Relaxed structures from a DFT study of Ca on Al's site next to Si on Al's site in AlN (P63mc)

They can include metastable forms and reference structures, such as a clean host or a free molecule. Learned potentials proposed many of the starting structures, and made any amorphous part.

A periodic cell (Al148CaN150Si, charge +2, net moment 2 μB), relaxed in DD-r2SCAN (23.6% exact exchange):
300
Lattice="15.468 0 0 -7.734 13.3956 0 0 0 14.8518" pbc="T T T"
Si 6.185 1.85 0.005
Al 9.289 1.821 0.007
Al 3.1 1.855 0.01
Al -1.546 4.462 -0.001
Al 1.538 4.481 0.004
Al 4.629 4.473 0.003
Al 7.761 4.475 0.014
Al 10.839 4.467 0
Al -3.093 7.123 0
Al 0.014 7.119 0.003
Al 6.183 7.145 0.001
Al 9.263 7.111 0.003
Al -4.69 9.684 0.043
Al -1.508 9.692 0.044
Al 1.56 9.822 0
Al 4.638 9.823 -0.001
Al 7.712 9.813 0.001
Al -6.315 12.538 0.041
Al 0.097 12.549 0.046
Al 3.113 12.511 0.006
Al 6.158 12.508 0.003
N 6.188 1.799 1.78
N 0.007 1.784 1.886
N 3.1 1.792 1.891
N 9.274 1.79 1.886
N 12.373 1.787 1.886
N -1.546 4.466 1.887
N 1.547 4.469 1.892
N 4.643 4.465 1.885
N 7.738 4.467 1.893
N 10.829 4.467 1.888
N 0.001 7.148 1.89
N 3.094 7.146 1.886
N 6.188 7.145 1.889
N 9.279 7.144 1.89
N -3.093 7.152 1.888
N -4.643 9.822 1.9
N -1.547 9.824 1.9
N 1.543 9.831 1.888
N 4.639 9.827 1.888
N 7.734 9.825 1.89
N -6.186 12.502 1.899
N -0.007 12.512 1.897
N 3.09 12.506 1.89
N 6.186 12.503 1.89
N -3.094 12.491 2.059
Al 1.55 0.901 2.491
Al 4.628 0.886 2.497
Al 7.74 0.901 2.482
Al 10.831 0.896 2.479
Al 13.922 0.896 2.476
Al 0.001 3.574 2.477
Al 3.091 3.581 2.485
Al 6.188 3.596 2.474
Al 9.288 3.58 2.484
Al 12.377 3.574 2.477
Al -1.545 6.25 2.479
Al 1.549 6.253 2.481
Al 4.639 6.258 2.477
Al 7.731 6.257 2.484
Al 10.828 6.251 2.48
Al -3.095 8.927 2.504
Al 0.01 8.926 2.495
Al 3.095 8.931 2.476
Al 6.182 8.931 2.478
Al 9.268 8.925 2.495
Al -4.647 11.606 2.539
Al -1.548 11.606 2.538
Al 1.554 11.608 2.493
Al 4.639 11.61 2.481
Al 7.724 11.606 2.493
N 1.552 0.893 4.376
N 4.651 0.917 4.381
N 7.721 0.901 4.36
N 10.824 0.896 4.364
N 13.921 0.895 4.363
N 0.001 3.573 4.365
N 3.093 3.576 4.368
N 6.189 3.565 4.353
N 9.282 3.574 4.366
N 12.374 3.573 4.364
N -1.547 6.252 4.365
N 1.547 6.253 4.367
N 4.641 6.251 4.363
N 7.732 6.251 4.367
N 10.827 6.252 4.366
N -3.094 8.934 4.385
N 0 8.93 4.376
N 3.092 8.932 4.363
N 6.185 8.931 4.365
N 9.279 8.928 4.376
N -4.658 11.6 4.413
N -1.529 11.6 4.412
N 1.545 11.615 4.373
N 4.638 11.612 4.366
N 7.731 11.611 4.375
Al -3.093 12.506 4.944
Al -0.002 1.789 4.953
Al 3.095 1.795 4.964
Al 6.187 1.795 4.979
Al 9.282 1.791 4.952
Al 12.375 1.789 4.951
Al -1.547 4.465 4.951
Al 1.545 4.468 4.953
Al 4.64 4.468 4.951
Al 7.736 4.466 4.951
Al 10.831 4.466 4.954
Al -3.093 7.139 4.956
Al 0.001 7.14 4.955
Al 3.094 7.146 4.952
Al 6.185 7.146 4.953
Al 9.28 7.14 4.957
Al -4.647 9.818 4.981
Al -1.541 9.818 4.981
Al 1.55 9.824 4.958
Al 4.639 9.825 4.952
Al 7.728 9.823 4.958
Al -6.197 12.505 4.977
Al 0.005 12.507 4.974
Al 3.096 12.507 4.955
Al 6.182 12.507 4.954
N -0.002 1.788 6.841
N 9.281 1.788 6.838
N 12.373 1.787 6.841
N -1.547 4.465 6.84
N 1.547 4.465 6.842
N 4.642 4.466 6.838
N 7.733 4.464 6.839
N 10.827 4.464 6.842
N -3.094 7.139 6.842
N 0 7.142 6.843
N 3.094 7.145 6.841
N 6.186 7.144 6.842
N 9.28 7.14 6.843
N 1.549 9.825 6.844
N 4.639 9.825 6.84
N 7.73 9.822 6.843
N 3.094 12.506 6.842
N 6.184 12.506 6.841
N 3.095 1.789 6.853
N 6.188 1.79 6.861
N -4.643 9.821 6.868
N -1.545 9.823 6.868
N -6.191 12.505 6.866
N -3.094 12.505 6.853
N 0.001 12.508 6.862
Al 1.541 0.902 7.426
Al 4.637 0.893 7.433
Al 7.742 0.901 7.428
Al 10.829 0.896 7.425
Al 13.919 0.896 7.425
Al -0.001 3.574 7.425
Al 3.094 3.578 7.426
Al 6.187 3.582 7.428
Al 9.281 3.574 7.425
Al 12.375 3.572 7.425
Al -1.546 6.248 7.425
Al 10.827 6.248 7.426
Al 1.549 6.251 7.424
Al 4.64 6.253 7.426
Al 7.731 6.25 7.424
Al -3.094 8.919 7.425
Al 0.009 8.924 7.426
Al 3.096 8.929 7.426
Al 6.182 8.929 7.425
Al 9.27 8.924 7.425
Al -4.64 11.612 7.434
Al -1.549 11.614 7.435
Al 1.554 11.608 7.425
Al 4.639 11.61 7.423
Al 7.723 11.607 7.424
N 1.543 0.903 9.314
N 4.639 0.89 9.338
N 7.742 0.902 9.314
N 10.827 0.897 9.319
N 13.92 0.895 9.317
N 0 3.573 9.316
N 3.097 3.577 9.319
N 6.187 3.581 9.316
N 9.28 3.574 9.32
N 12.375 3.572 9.317
N -1.546 6.249 9.317
N 7.73 6.249 9.315
N 10.826 6.249 9.317
N 1.55 6.251 9.314
N 4.64 6.25 9.319
N -3.094 8.917 9.311
N 0.009 8.924 9.314
N 3.095 8.929 9.317
N 6.183 8.928 9.316
N 9.269 8.922 9.313
N 1.553 11.608 9.315
N 4.638 11.609 9.314
N 7.722 11.605 9.311
N -4.638 11.612 9.352
N -1.55 11.615 9.355
Al -0.006 1.792 9.899
Al 3.084 1.797 9.892
Al 6.196 1.798 9.872
Al 9.287 1.793 9.9
Al 12.375 1.789 9.899
Al -1.546 4.464 9.898
Al 1.545 4.468 9.895
Al 4.641 4.47 9.902
Al 7.735 4.468 9.897
Al 10.83 4.464 9.897
Al -3.093 7.132 9.897
Al 0.004 7.136 9.893
Al 3.094 7.144 9.897
Al 6.185 7.144 9.896
Al 9.277 7.136 9.893
Al -4.646 9.796 9.865
Al -1.544 9.798 9.867
Al 1.552 9.821 9.894
Al 4.639 9.824 9.896
Al 7.725 9.82 9.893
Al -6.214 12.514 9.867
Al -3.097 12.512 9.912
Al 0.023 12.516 9.872
Al 3.1 12.506 9.893
Al 6.179 12.505 9.893
N 0 1.788 11.796
N 3.087 1.795 11.786
N 6.205 1.801 11.756
N 9.278 1.789 11.804
N 12.373 1.788 11.794
N -1.546 4.464 11.791
N 1.545 4.467 11.786
N 4.648 4.461 11.805
N 7.734 4.464 11.796
N 10.829 4.464 11.79
N -3.093 7.138 11.794
N 0.002 7.136 11.785
N 3.095 7.144 11.792
N 6.187 7.144 11.79
N 9.276 7.131 11.786
N -4.648 9.787 11.756
N -1.544 9.793 11.759
N 1.546 9.828 11.792
N 4.638 9.826 11.789
N 7.73 9.823 11.788
N -6.221 12.515 11.756
N 0.024 12.526 11.771
N 3.097 12.509 11.787
N 6.177 12.507 11.785
N -3.099 12.504 11.908
Al -4.711 11.57 12.221
Al -1.491 11.575 12.227
Al 7.727 0.913 12.343
Al 4.655 0.976 12.349
Al 1.544 0.898 12.361
Al 10.831 0.895 12.37
Al 13.919 0.895 12.371
Al 0 3.576 12.371
Al 3.085 3.587 12.373
Al 6.197 3.574 12.356
Al 9.287 3.58 12.37
Al 12.377 3.573 12.371
Al -1.543 6.245 12.369
Al 1.55 6.25 12.369
Al 10.826 6.246 12.368
Al 4.642 6.255 12.372
Al 7.728 6.25 12.368
Al -3.096 8.918 12.351
Al 0.012 8.912 12.356
Al 3.097 8.929 12.371
Al 6.181 8.929 12.37
Al 9.264 8.909 12.355
Al 1.565 11.613 12.357
Al 4.638 11.61 12.367
Al 7.709 11.608 12.356
N -4.991 11.402 14.131
N -1.222 11.421 14.139
N 4.738 1.174 14.23
N 1.585 0.888 14.266
N 10.806 0.898 14.268
N 13.925 0.894 14.267
N 7.631 0.958 14.295
N 6.222 3.517 14.299
N 0.004 3.575 14.264
N 3.08 3.612 14.263
N 9.286 3.581 14.264
N 12.376 3.573 14.264
N 4.649 6.243 14.264
N 7.72 6.236 14.263
N -1.544 6.253 14.265
N 1.552 6.254 14.261
N 10.825 6.253 14.265
N -3.097 8.946 14.263
N 0.027 8.903 14.254
N 3.095 8.931 14.263
N 6.178 8.926 14.263
N 9.243 8.891 14.253
N 1.564 11.626 14.257
N 4.632 11.61 14.262
N 7.692 11.602 14.255
Ca -3.119 12.42 14.698
Al 0.003 1.798 14.849
Al 12.374 1.792 14.849
Al 3.097 7.144 14.849

A periodic cell (Al148CaN150Si, charge +1, net moment 1 μB), relaxed in DD-r2SCAN (23.6% exact exchange):
300
Lattice="15.468 0 0 -7.734 13.3956 0 0 0 14.8518" pbc="T T T"
Al 9.281 1.806 0.005
Al 3.103 1.865 0.007
Al -1.545 4.462 0
Al 1.537 4.485 0.005
Al 4.633 4.472 0.002
Al 7.765 4.473 0.014
Al 10.841 4.466 0.001
Al -3.083 7.134 -0.001
Al 0.011 7.129 0.004
Al 6.185 7.145 0.002
Al 9.268 7.111 0.002
Al -4.678 9.682 0.034
Al -1.496 9.79 0
Al 4.635 9.825 -0.001
Al 7.714 9.812 0
Al -6.321 12.53 0.036
Al 0.019 12.481 0.005
Al 3.103 12.509 0.007
Al 6.155 12.507 0.004
N 6.189 1.8 1.779
N 0.009 1.783 1.887
N 3.101 1.794 1.891
N 9.278 1.79 1.887
N 12.376 1.787 1.888
N -1.544 4.463 1.889
N 1.547 4.468 1.894
N 4.644 4.465 1.886
N 7.741 4.468 1.894
N 10.831 4.466 1.89
N -3.092 7.147 1.89
N 0.003 7.14 1.895
N 3.096 7.145 1.888
N 6.19 7.145 1.89
N 9.281 7.143 1.89
N -4.642 9.822 1.897
N -1.542 9.82 1.896
N 1.547 9.828 1.887
N 4.641 9.826 1.89
N 7.735 9.824 1.891
N -6.186 12.5 1.897
N -0.001 12.509 1.892
N 3.097 12.508 1.895
N 6.188 12.503 1.892
N -3.104 12.499 2.109
Al 1.554 0.899 2.488
Al 4.632 0.891 2.506
Al 7.742 0.888 2.466
Al 10.831 0.895 2.477
Al 13.923 0.895 2.476
Al 0.002 3.574 2.478
Al 3.092 3.581 2.485
Al 6.191 3.592 2.471
Al 9.289 3.576 2.482
Al 12.378 3.573 2.477
Al -1.543 6.25 2.477
Al 1.549 6.254 2.481
Al 4.64 6.258 2.476
Al 7.734 6.256 2.483
Al 10.832 6.251 2.478
Al -3.082 8.931 2.489
Al 0.005 8.928 2.48
Al 3.092 8.933 2.473
Al 6.183 8.931 2.477
Al 9.273 8.925 2.491
Al -4.647 11.603 2.548
Al -1.545 11.604 2.514
Al 1.55 11.611 2.478
Al 4.639 11.61 2.481
Al 7.725 11.605 2.492
N 1.553 0.892 4.376
N 4.651 0.928 4.388
N 7.722 0.902 4.352
N 10.826 0.896 4.364
N 13.922 0.895 4.364
N 0.002 3.572 4.366
N 3.093 3.577 4.369
N 6.19 3.567 4.352
N 9.283 3.574 4.366
N 12.375 3.573 4.366
N -1.546 6.25 4.366
N 1.549 6.252 4.368
N 4.642 6.251 4.364
N 7.733 6.251 4.368
N 10.828 6.251 4.366
N -3.095 8.933 4.378
N 0.003 8.928 4.37
N 3.094 8.931 4.363
N 6.187 8.931 4.366
N 9.279 8.927 4.375
N -4.666 11.596 4.42
N -1.525 11.598 4.403
N 1.549 11.614 4.367
N 4.64 11.611 4.368
N 7.731 11.611 4.376
Al 9.28 1.789 4.948
Al 7.737 4.466 4.95
Al -3.089 12.505 4.923
Al -0.001 1.788 4.953
Al 3.095 1.797 4.967
Al 6.191 1.795 4.978
Al 12.374 1.788 4.952
Al -1.546 4.465 4.952
Al 1.545 4.469 4.954
Al 4.641 4.467 4.95
Al 10.831 4.465 4.953
Al -3.092 7.142 4.952
Al 0.002 7.143 4.952
Al 3.094 7.146 4.951
Al 6.186 7.146 4.953
Al 9.281 7.139 4.955
Al -4.644 9.814 4.979
Al -1.539 9.819 4.968
Al 1.548 9.825 4.951
Al 4.638 9.824 4.951
Al 7.73 9.822 4.957
Al -6.197 12.504 4.98
Al 0.005 12.504 4.961
Al 3.094 12.505 4.951
Al 6.182 12.506 4.954
N -0.003 1.788 6.841
N 9.281 1.788 6.836
N 12.374 1.787 6.841
N -1.547 4.464 6.841
N 1.547 4.466 6.843
N 4.643 4.467 6.838
N 7.734 4.464 6.838
N 10.828 4.464 6.842
N -3.093 7.139 6.84
N 0 7.143 6.841
N 3.095 7.145 6.841
N 6.186 7.144 6.842
N 9.28 7.14 6.843
N 1.548 9.825 6.84
N 4.639 9.824 6.841
N 7.73 9.822 6.843
N -3.095 12.506 6.837
N 3.093 12.506 6.841
N 6.183 12.505 6.842
N 3.094 1.79 6.854
N 6.19 1.791 6.86
N -4.642 9.819 6.866
N -1.545 9.822 6.856
N -6.192 12.505 6.867
N 0.003 12.509 6.85
Al 1.542 0.902 7.427
Al 4.639 0.889 7.429
Al 7.742 0.896 7.429
Al 10.827 0.895 7.425
Al 13.919 0.895 7.426
Al -0.001 3.574 7.426
Al 3.095 3.578 7.428
Al 6.188 3.58 7.429
Al 9.281 3.572 7.425
Al 12.375 3.572 7.426
Al -1.545 6.25 7.425
Al 7.732 6.25 7.425
Al 10.829 6.249 7.426
Al 1.547 6.253 7.425
Al 4.639 6.253 7.427
Al -3.089 8.922 7.425
Al 0.005 8.928 7.426
Al 3.093 8.931 7.426
Al 6.182 8.93 7.426
Al 9.273 8.924 7.425
Al -4.635 11.613 7.43
Al -1.55 11.614 7.425
Al 1.549 11.609 7.425
Al 4.637 11.61 7.424
Al 7.724 11.607 7.425
N 1.542 0.903 9.314
N 4.639 0.889 9.332
N 7.741 0.898 9.312
N 10.826 0.896 9.318
N 13.92 0.895 9.318
N 0 3.573 9.317
N 3.097 3.578 9.319
N 6.187 3.581 9.315
N 9.28 3.572 9.319
N 12.375 3.572 9.317
N -1.545 6.249 9.315
N 7.731 6.248 9.316
N 10.828 6.249 9.316
N 1.548 6.253 9.314
N 4.639 6.251 9.32
N -3.091 8.919 9.308
N 0.006 8.929 9.313
N 3.092 8.931 9.318
N 6.182 8.929 9.316
N 9.269 8.922 9.312
N -4.637 11.612 9.345
N -1.552 11.615 9.332
N 1.548 11.609 9.314
N 4.635 11.609 9.314
N 7.721 11.605 9.311
Al -0.005 1.791 9.901
Al 3.088 1.794 9.892
Al 6.196 1.794 9.872
Al 9.284 1.788 9.903
Al 12.373 1.787 9.9
Al -1.546 4.466 9.899
Al 1.545 4.47 9.897
Al 4.641 4.469 9.904
Al 7.736 4.467 9.899
Al 10.83 4.464 9.898
Al -3.091 7.137 9.899
Al 0.001 7.143 9.897
Al 3.092 7.146 9.9
Al 6.185 7.144 9.898
Al 9.278 7.136 9.895
Al -4.643 9.798 9.865
Al -1.544 9.813 9.885
Al 1.546 9.824 9.901
Al 4.636 9.824 9.899
Al 7.726 9.82 9.894
Al -6.21 12.512 9.866
Al -3.088 12.507 9.927
Al 0.008 12.508 9.89
Al 3.092 12.504 9.897
Al 6.177 12.504 9.895
N 0 1.787 11.797
N 3.086 1.798 11.784
N 6.206 1.803 11.752
N 9.277 1.788 11.804
N 12.372 1.787 11.794
N -1.546 4.463 11.791
N 1.545 4.47 11.787
N 4.649 4.462 11.805
N 7.735 4.464 11.797
N 10.829 4.463 11.791
N -3.093 7.137 11.793
N 0.001 7.139 11.786
N 3.095 7.145 11.793
N 6.187 7.144 11.791
N 9.277 7.13 11.787
N -4.649 9.786 11.752
N -1.547 9.802 11.765
N 1.544 9.829 11.795
N 4.638 9.825 11.791
N 7.73 9.821 11.789
N -6.224 12.513 11.753
N 0.014 12.524 11.778
N 3.094 12.508 11.787
N 6.174 12.506 11.785
N -3.107 12.509 11.888
Al -4.703 11.572 12.22
Al 4.658 0.967 12.348
Al 1.548 0.895 12.359
Al 7.723 0.904 12.352
Al 10.828 0.893 12.374
Al 13.918 0.894 12.372
Al 0.001 3.576 12.372
Al 3.086 3.587 12.373
Al 6.197 3.57 12.359
Al 9.287 3.576 12.374
Al 12.377 3.573 12.373
Al -1.542 6.249 12.373
Al 7.73 6.249 12.37
Al 10.829 6.247 12.372
Al 1.546 6.254 12.374
Al 4.641 6.256 12.374
Al -3.089 8.923 12.36
Al 0.003 8.921 12.375
Al 3.091 8.932 12.375
Al 6.18 8.929 12.372
Al 9.268 8.911 12.356
Al -1.492 11.574 12.366
Al 1.552 11.616 12.377
Al 4.632 11.61 12.371
Al 7.709 11.608 12.356
N -5.017 11.387 14.12
N 4.735 1.208 14.219
N -1.342 11.485 14.192
N 1.589 0.886 14.266
N 10.812 0.9 14.269
N 13.927 0.894 14.268
N 7.634 0.961 14.296
N 6.227 3.525 14.3
N 0.005 3.572 14.266
N 3.077 3.62 14.263
N 9.289 3.578 14.267
N 12.378 3.571 14.265
N -1.542 6.245 14.266
N 4.65 6.244 14.266
N 7.722 6.237 14.264
N 1.552 6.252 14.264
N 10.829 6.251 14.267
N -3.092 8.935 14.264
N 0.029 8.888 14.264
N 3.097 8.93 14.265
N 6.178 8.925 14.265
N 9.243 8.887 14.254
N 1.58 11.631 14.268
N 4.634 11.611 14.264
N 7.684 11.6 14.254
Ca -3.194 12.461 14.738
Al 0.006 1.795 14.849
Si 6.191 1.846 14.849
Al 3.094 7.145 14.849
Al 1.549 9.827 14.844
Al 12.373 1.79 14.85

A periodic cell (Al148CaN150Si), relaxed in DD-r2SCAN (23.6% exact exchange):
300
Lattice="15.468 0 0 -7.734 13.3956 0 0 0 14.8518" pbc="T T T"
Al 9.277 1.805 0.005
Al 12.372 1.79 -0.001
Al -1.547 4.461 0
Al 1.533 4.481 0.005
Al 4.63 4.471 0.001
Al 7.767 4.477 0.015
Al 10.84 4.466 0.002
Al 0.007 7.125 0.004
Al 6.188 7.147 0.002
Al 9.271 7.119 0.005
Al 4.638 9.827 -0.001
Al 0.03 12.472 0
Al 3.109 12.509 0.008
Al 6.163 12.506 0.006
N 6.187 1.801 1.777
N 0.004 1.784 1.889
N 3.1 1.793 1.888
N 9.275 1.789 1.888
N 12.372 1.788 1.89
N -1.546 4.462 1.891
N 1.545 4.467 1.895
N 4.643 4.465 1.887
N 7.74 4.466 1.897
N 10.83 4.463 1.892
N -3.093 7.143 1.892
N 0.002 7.138 1.896
N 3.094 7.144 1.889
N 6.188 7.143 1.892
N 9.279 7.135 1.896
N -4.646 9.818 1.893
N -1.543 9.82 1.894
N 1.546 9.827 1.888
N 4.639 9.826 1.891
N 7.732 9.822 1.89
N -6.193 12.499 1.894
N 0 12.507 1.89
N 3.096 12.508 1.898
N 6.18 12.506 1.897
N -3.094 12.504 2.166
Al 1.551 0.886 2.473
Al 4.628 0.897 2.518
Al 7.738 0.887 2.463
Al 10.83 0.894 2.478
Al 13.922 0.894 2.475
Al 0 3.57 2.476
Al 3.089 3.577 2.481
Al 6.19 3.592 2.47
Al 9.288 3.575 2.483
Al 12.377 3.572 2.478
Al -1.547 6.25 2.476
Al 1.547 6.252 2.48
Al 4.64 6.257 2.475
Al 7.734 6.256 2.484
Al 10.83 6.252 2.477
Al -3.095 8.935 2.473
Al 0 8.927 2.476
Al 3.092 8.932 2.472
Al 6.186 8.933 2.474
Al 9.278 8.927 2.476
Al -4.654 11.599 2.526
Al -1.54 11.598 2.526
Al 1.549 11.61 2.477
Al 4.639 11.61 2.481
Al 7.729 11.609 2.477
N 1.552 0.894 4.369
N 4.65 0.939 4.397
N 7.721 0.902 4.352
N 10.825 0.896 4.366
N 13.92 0.895 4.366
N 0 3.572 4.366
N 3.092 3.579 4.368
N 6.19 3.568 4.353
N 9.282 3.573 4.367
N 12.374 3.572 4.367
N -1.547 6.249 4.366
N 7.731 6.249 4.37
N 10.827 6.249 4.367
N 1.549 6.251 4.369
N 4.641 6.25 4.365
N -3.094 8.931 4.371
N 0.004 8.925 4.369
N 3.093 8.93 4.364
N 6.184 8.929 4.365
N 9.276 8.923 4.369
N -4.672 11.592 4.413
N -1.515 11.592 4.411
N 1.55 11.613 4.368
N 4.638 11.61 4.37
N 7.726 11.61 4.37
Al 0.001 1.786 4.949
Al 9.279 1.788 4.948
Al 4.64 4.466 4.949
Al -3.093 7.144 4.948
Al 1.547 9.824 4.95
Al 7.732 9.823 4.949
Al -3.093 12.503 4.898
Al 3.09 1.797 4.966
Al 6.191 1.797 4.981
Al 12.374 1.787 4.952
Al -1.546 4.465 4.951
Al 1.544 4.468 4.953
Al 7.736 4.467 4.95
Al 10.83 4.466 4.954
Al 0.001 7.142 4.95
Al 3.094 7.146 4.951
Al 6.185 7.146 4.952
Al 9.28 7.142 4.952
Al -4.646 9.814 4.966
Al -1.542 9.814 4.967
Al 4.639 9.823 4.951
Al -6.198 12.502 4.967
Al 0.007 12.504 4.964
Al 3.095 12.504 4.952
Al 6.184 12.504 4.951
N -0.003 1.788 6.839
N 9.281 1.788 6.836
N 12.373 1.787 6.842
N -1.547 4.464 6.842
N 1.547 4.466 6.843
N 4.642 4.467 6.838
N 7.734 4.465 6.839
N 10.827 4.464 6.843
N -3.094 7.139 6.838
N 0 7.142 6.84
N 3.095 7.145 6.842
N 6.186 7.144 6.843
N 9.28 7.141 6.841
N 1.548 9.824 6.839
N 4.639 9.823 6.841
N 7.73 9.822 6.839
N -3.094 12.507 6.821
N 3.094 12.505 6.842
N 6.184 12.505 6.84
N 3.091 1.791 6.853
N 6.192 1.792 6.861
N -4.643 9.817 6.854
N -1.545 9.819 6.855
N -6.194 12.506 6.855
N 0.005 12.509 6.851
Al 1.542 0.897 7.427
Al 4.637 0.884 7.424
Al 7.741 0.896 7.43
Al 10.828 0.894 7.426
Al 13.921 0.894 7.426
Al -0.001 3.572 7.426
Al 3.094 3.577 7.429
Al 6.187 3.581 7.43
Al 9.281 3.573 7.426
Al 12.375 3.572 7.427
Al -1.547 6.251 7.425
Al 1.547 6.252 7.426
Al 4.64 6.253 7.428
Al 7.733 6.252 7.425
Al 10.828 6.251 7.425
Al -3.094 8.924 7.424
Al 0.004 8.928 7.426
Al 3.093 8.932 7.427
Al 6.186 8.932 7.427
Al 9.276 8.928 7.425
Al -4.634 11.614 7.419
Al -1.555 11.615 7.42
Al 1.549 11.609 7.426
Al 4.639 11.61 7.425
Al 7.728 11.608 7.425
N 1.542 0.9 9.311
N 4.639 0.888 9.325
N 7.742 0.899 9.311
N 10.826 0.896 9.318
N 13.92 0.895 9.316
N 0 3.572 9.317
N 3.097 3.579 9.319
N 6.187 3.583 9.315
N 9.28 3.572 9.32
N 12.375 3.572 9.318
N -1.546 6.25 9.315
N 10.827 6.25 9.315
N 1.548 6.252 9.315
N 4.64 6.252 9.321
N 7.732 6.251 9.316
N -3.094 8.921 9.305
N 0.007 8.928 9.311
N 3.093 8.931 9.318
N 6.185 8.93 9.317
N 9.272 8.926 9.31
N -4.635 11.613 9.322
N -1.552 11.615 9.325
N 1.55 11.608 9.314
N 4.638 11.61 9.314
N 7.726 11.606 9.31
Al -0.002 1.787 9.904
Al 3.087 1.79 9.892
Al 6.193 1.792 9.871
Al 9.283 1.788 9.905
Al 12.375 1.786 9.902
Al -1.546 4.466 9.901
Al 1.545 4.468 9.899
Al 4.641 4.468 9.906
Al 7.736 4.469 9.901
Al 10.83 4.467 9.9
Al -3.093 7.142 9.901
Al 0 7.144 9.899
Al 3.092 7.146 9.902
Al 6.187 7.147 9.901
Al 9.281 7.144 9.899
Al -4.641 9.813 9.882
Al -1.548 9.814 9.883
Al 1.546 9.824 9.903
Al 4.639 9.825 9.901
Al 7.733 9.824 9.902
Al -6.196 12.505 9.883
Al -3.097 12.502 9.938
Al 0.005 12.507 9.889
Al 3.094 12.503 9.899
Al 6.185 12.503 9.899
N 6.207 1.807 11.749
N -0.001 1.788 11.796
N 3.084 1.8 11.779
N 9.278 1.789 11.805
N 12.372 1.787 11.794
N -1.546 4.463 11.792
N 1.544 4.469 11.787
N 4.649 4.463 11.807
N 7.736 4.466 11.797
N 10.829 4.464 11.791
N -3.093 7.137 11.792
N 0.001 7.138 11.787
N 3.095 7.144 11.794
N 6.188 7.145 11.792
N 9.278 7.135 11.787
N -4.644 9.793 11.756
N -1.546 9.798 11.759
N 1.545 9.828 11.796
N 4.639 9.825 11.792
N 7.732 9.823 11.793
N -6.215 12.514 11.757
N 0.02 12.525 11.772
N 3.097 12.507 11.787
N 6.178 12.506 11.786
N -3.097 12.513 11.87
Al 7.72 0.903 12.35
Al 4.655 0.957 12.344
Al 1.55 0.887 12.367
Al 10.828 0.892 12.375
Al 13.921 0.891 12.376
Al 0 3.573 12.376
Al 3.085 3.582 12.376
Al 6.197 3.57 12.359
Al 9.287 3.577 12.375
Al 12.377 3.572 12.374
Al -1.546 6.25 12.376
Al 1.545 6.253 12.376
Al 4.642 6.257 12.377
Al 7.734 6.254 12.375
Al 10.828 6.251 12.375
Al -3.095 8.93 12.368
Al -0.001 8.923 12.378
Al 3.092 8.933 12.378
Al 6.186 8.933 12.377
Al 9.278 8.922 12.377
Al -4.703 11.572 12.355
Al -1.499 11.575 12.36
Al 1.552 11.616 12.378
Al 4.639 11.612 12.376
Al 7.724 11.612 12.377
N 4.733 1.245 14.203
N -4.91 11.45 14.166
N -1.302 11.463 14.174
N 1.578 0.888 14.268
N 10.809 0.9 14.27
N 13.919 0.897 14.269
N 7.631 0.961 14.295
N 6.233 3.535 14.301
N 0.001 3.57 14.269
N 3.073 3.624 14.265
N 9.289 3.576 14.269
N 12.376 3.57 14.266
N -1.547 6.243 14.269
N 1.551 6.25 14.266
N 4.65 6.245 14.268
N 7.722 6.234 14.267
N 10.827 6.244 14.268
N -3.096 8.929 14.265
N 0.032 8.88 14.265
N 3.098 8.929 14.267
N 6.177 8.925 14.267
N 9.24 8.869 14.265
N 1.592 11.629 14.268
N 4.632 11.612 14.267
N 7.665 11.607 14.265
Al 0.01 1.781 14.848
Al 3.094 1.857 14.85
Si 6.187 1.856 14.843
Al -3.093 7.145 14.85
Al 3.094 7.145 14.849
Al -4.693 9.78 14.841
Al -1.504 9.785 14.843
Al 1.547 9.826 14.843
Al 7.726 9.819 14.844
Al -6.246 12.469 14.844
Ca -3.113 12.5 14.787
